Task: estimate the PET-OMat-S+D3(BJ) (machine-learned potential) result for HfS3 (space group P21/m) (+1% uniaxial strain along [100]).
Answer: wavenumber of the lowest-lying optical phonon at the Brillouin zone centre (negative if imaginary) 64.28 cm^-1

Task: estimate the rev-vdW-DF2 result for tetragonal AuAlS2 (space group P42/m, #84).
Answer: conduction-band effective mass 0.53 mₑ

Q: What does r2SCAN+D3(BJ)-ATM give for orthorhombic KCuTe (space group Cmcm, #63)?
A: The orientationally averaged effective hole mass (harmonic average) is 0.752 mₑ.

Q: What does HSE06 give for orthorhombic Ga2NSb (space group Pmc21, #26) (at 8 GPa)?
A: The V/N is 17.3 Å³ per atom.